* Sr2RuCuO6 (I4/m), (100) surface, 7.9 Å film: PBEsol (remark: doubtful) largest single-site spin moment (m_max) 1.010 Bohr magnetons
* Ba₂BiI (R3̄m), (112̄0)-oriented surface, d_slab = 12.6 Å: HSE06 valence band maximum below the vacuum level 3.47 eV
* AsGa₂In₄Sb₅ (P3m1), Hg at the In position (site 2 of 4), 1 out of 12: r2SCAN+rVV10 energy of substitution 0.85 eV
* In₂Sb₂Se₃Te₃ (C2/m), 2D sheet, 2-layer: r2SCAN+D3(BJ) calculated electronic band gap 0.68 eV
* Rh2CoAl3 (P4/mmm), (101) surface, 11.1 Å film: LDA (remark: doubtful: it includes the strain energy of another functional's geometry) surface formation energy 2.97 J/m^2
* La₂O₉W₂ (P1̄), Eu at the La position (site 1 of 2), 1 out of 4: PBEsol cell parameter a 6.945 angstrom, cell parameter along the b axis 7.199 angstrom, c 7.375 angstrom, mean dopant–neighbour distance over the 9 closest atoms 2.534 angstrom, lattice volume change on a per-atom basis -0.307 %
* Cl₆CsHgIn (P312): PET-OMat-S (machine-learned potential) average volume per atom 35.8 Å³ per atom
* BaMoNiO₆Sr (F4̄3m): MACE-MPA-0 (machine-learned potential) Debye temperature (elastic) 477.3 K